DFT results

Formula; Symmetry; Case; Theory; Remark; Result; measured
CsI2Cl; #166; -; r²SCAN+D3(BJ)-ATM; -; static dielectric constant 11.1; -
MgInAlO4; R3m; -; r²SCAN; -; computed smallest direct gap 3.516 eV; -
ZrV2C2; #71; -; HSE; -; density of states within about 0.2 eV of the Fermi level 0.276 states/eV per atom; -
NaLuAs2O6; #146; -; SevenNet-l3i5 (machine-learned potential); without LO-TO splitting; highest zone-center phonon 757 cm⁻¹; -
V5Pt; #65; -; r²SCAN; -; lowest optical phonon at the zone centre (negative if imaginary) 134.2 cm⁻¹; -
NbTaWMo; Pmmm; -; PET-MAD-S 1.6 (machine-learned potential); without LO-TO splitting; highest zone-center phonon 212 cm⁻¹; -
Y3HfAl8; P3m1; -; AM05; doubtful: it includes the strain energy of another functional's geometry; formation energy -0.49 eV per atom; -
wurtzite BeO; #186; +2% biaxial strain in the (10-10) plane, other dimensions held; GGA-PBEsol; without LO-TO splitting; highest zone-center phonon 845 cm⁻¹; unstrained BeO (bromellite, P63mc): highest zone-centre phonon = 1097 cm⁻¹ (Raman)
TiCrRu5Ir; #38; -; HSE; -; computed band gap 0.00 eV; -
RhF3; #167; -; r²SCAN+D3(BJ)-ATM; -; formation energy -1.81 eV per atom; formation enthalpy = -143.6 kcal/mol (298 K)
Tl2MnCl5Br; I4mm; on the lattice of Cs2MnCl5Br; r²SCAN0; -; computed band gap 2.46 eV; -
Li2MgZn; Fm-3m; -; PET-OMAD-S (machine-learned potential); without LO-TO splitting; highest zone-center phonon 356 cm⁻¹; -
Sc2Zr2Ag; #139; -; r²SCAN; -; volume 22.1 Å³ per atom; -
RuNO2F6; Cmmm; at 6 GPa; HSE06+D3(BJ); -; magnetic moment 0.30 μB per atom; -
HgSe; #62; -0.75% biaxial strain in the (100) plane; PET-OMAD-S+D3(BJ) (machine-learned potential); doubtful: it relaxed to a cell whose proportions differ from the given one's by over 8%; lowest optical phonon at the zone centre (negative if imaginary) 21.56 cm⁻¹; -
KCN; #59; +6.75% shear strain between [001] and [100]; r²SCAN; -; "lowest optical phonon at the zone centre (negative if imaginary) 54.12 cm⁻¹; mean electronic relative permittivity 2.027; long-wavelength refractive index (mean over directions) 1.424"; unstrained KCN (Fm-3m): refractive index = 1.41 (single crystal, at 589 nm, 298 K)